Calculated properties

Crystal	Symmetry	System	Functional	Result
TaS2 (tantalum disulphide)	-	two-dimensional (2D) nanosheet, in-plane strain: +0.75%, biaxial	GGA-PBEsol	DOS near E_F (about ±0.2 eV) 0.499 states/eV per atom; E_strain 1.275 meV atom⁻¹; average in-plane stress (tensile positive) 0.915 N/m
MoSnTe4	P3m1	-	rev-vdW-DF2	C33 32.26 GPa; C44 7.43 GPa
NaMgP	P63mc	+2.25% biaxial strain in the (0001) plane, other dimensions held	LDA	computed smallest direct gap 0.852 eV
Sc3Y2N5	R-3m	cell parameters taken from Sc3In2N5	GGA-PBE	DOS near E_F (about ±0.2 eV) 0.024 states/eV per atom